{"formula": "bare (001) face of TiSi2 in the C54 structure versus a-SiO2 with an areal OH density of 4.1 nm⁻²", "case": "initial uptake of MoCl5 after the inhibitor butylphosphonic acid (100 Pa; a layer with a one-molecule gap in each cell wherever it stays), precursor at 10 Pa", "xc": "transition-state theory on r²SCAN+rVV10 (no better than guessing on published processes)", "remark": "this method missed its lab check on sticking probabilities; first steps on ideal surfaces, not a film's selectivity; one patch of a glass that a learned potential made; the slab has a lower form; this approach missed its lab check on selectivity", "log₁₀ of the uptake selectivity ratio, TiSi2(001) over SiO2, at 250 °C": 0.9}